Simulation summary

ScTiFeRe3 in R3m by GGA-PBEsol -> volume per atom 15.6 Å³/atom
CdCaSi in P6_3/mmc, #194 by GGA-PBEsol -> bulk modulus 50 GPa